Q: What does N12 give for NiTe₂O₆F₂ (#147)?
A: The total magnetic moment per atom is 0.2 μB per atom.

Task: estimate the WC result for ZrPt₅Ag₂ (#139).
Answer: electronic DOS in a window of about ±0.2 eV centered on the Fermi energy 0.628 states/eV per atom

Q: What does r2SCAN give for LaLuN₂ (#123)?
A: The mean atomic volume is 16 Å^3/atom.

Task: estimate the PBEsol result for Y₂Os₂CGe₂ (#12) (at the lattice parameters of Y₂Fe₂CGe₂).
Answer: electronic DOS in a window of about ±0.2 eV centered on the Fermi energy 0.433 states/eV per atom

Task: estimate the r2SCAN result for ZrNbO₄ (#166).
Answer: electronic DOS in a window of about ±0.2 eV centered on the Fermi energy 1.052 states/eV per atom

Q: What does PET-OMAD-S (machine-learned potential) give for BaNbAs2 (R-3m)?
A: The Hill shear modulus is 43.34 GPa, the E_Hill is 110.0 GPa, the c11 is 127.3 GPa, the c12 is 36.48 GPa, the c13 is 63.63 GPa and the c33 is 139.2 GPa.

Q: What does PBEsol give for Sc₄SeO₂ (#166)?
A: The formation energy from the elements is -2.2 eV per atom.

Q: What does r2SCAN give for Ta₄Rh (#87) (under biaxial strain of -1.5% in the (001) plane)?
A: The out-of-plane strain normal to (001) is 1.707 %.

Q: What does WC give for Ca2AlTaO6 (Fm-3m)?
A: The direction-averaged hole mass mh (harmonic mean) is 1.132 mₑ.

Q: What does r²SCAN+rVV10 give for PoSbBr (P3m1)?
A: The formation energy from the elements is -0.5 eV per atom.

Task: estimate the HSE06 result for LiRhSi₂O₆ (#146).
Answer: formation energy from the elements -2.1 eV per atom

Task: estimate the PBEsol result for Ba₆SiGeO₂ (#123).
Answer: lowest q = 0 optical phonon frequency ν_opt (minus sign if imaginary) 14.67 cm⁻¹

Task: estimate the PET-OMat-S (machine-learned potential) result for Ba₂In₇Sn (#115) (P = 2 GPa).
Answer: mean atomic volume 30 Å^3/atom

Q: What does GAM give for SrAu₄Sb₄ (#87)?
A: The electronic DOS in a window of about ±0.2 eV centered on the Fermi energy is 0.302 states/eV per atom.

Task: estimate the SCAN result for M-type LuTaO₄ (#15) (under biaxial strain of -1% in the (001) plane).
Answer: computed energy band gap 4.5 eV

Task: estimate the HSE06 result for CoCrRhSe4 (Cm) (spins up-up-down).
Answer: total magnetic moment per atom 0.2 μB per atom

Task: estimate the PBEsol result for TaV5Rh2 (P-4m2) (-2% biaxial strain in the (001) plane) (remark: doubtful: the average over energy may be far from the value at the Fermi level itself, and can even change the other way).
Answer: electronic DOS in a window of about ±0.2 eV centered on the Fermi energy 0.820 states/eV per atom

Task: estimate the PET-MAD-S 1.6 (machine-learned potential) result for GaAl₄BAs₆ (#156).
Answer: compression modulus 73 GPa

Task: estimate the PBEsol result for LiBi₂NbO₆ (#14) (remark: without LO-TO splitting).
Answer: highest phonon wavenumber at q = 0 (without LO–TO splitting) 679 cm⁻¹

Task: estimate the HSE06 result for Mn2In (Cmcm) (remark: not the ground state; doubtful: it relaxed to a cell whose proportions differ from the given one's by over 8%).
Answer: formation energy from the elements 0.0 eV per atom

Task: estimate the PET-MAD-S 1.6 (machine-learned potential) result for Sn₃ZnS₄ (#166).
Answer: mean atomic volume 22 Å^3/atom

Q: What does SCAN give for Sn2S3Te (P3m1) (+3% uniaxial strain along [1-100])?
A: The electronic DOS in a window of about ±0.2 eV centered on the Fermi energy is 0.233 states/eV per atom.

Q: What does MACE-MPA-0 (machine-learned potential) give for Ni₂GaS₄ (#227)?
A: The lowest q = 0 optical phonon frequency ν_opt (minus sign if imaginary) is 93.34 cm⁻¹.

Q: What does PBEsol give for BaSrCo₄P₈ (#123) (P = 3 GPa)?
A: The electronic DOS in a window of about ±0.4 eV centered on the Fermi energy is 0.556 states/eV per atom.